formula & system & method & remark & vibrational frequency in the harmonic approximation [cm^-1] \\
\hline
Si(100)-(2×1)-H phase with all dimers doubly occupied as H–Si–Si–H & band of the symmetric Si-C stretch of CH3 bonded to Si (one mode per cell) at the reacting site after the step Si-H* + SiMe3(NMe2) → Si-SiMe3* + HNMe2, simulation cell of 1.2 nm² & DFT (PBEsol) & the product may have lower forms & 615 \\
(101) surface of α-cristobalite SiO2 with 4.9 NH2 groups per nm² & band of the bend of NH bonded to Hf and Si (one mode per cell) at the reacting site after the step N-H* + HfCl4 → N-HfCl3* + HCl, simulation cell of 1.6 nm² & DFT (PBEsol) & such values missed their lab check in r2SCAN+rVV10; one of several forms of this termination; the product may have lower forms & 1075 \\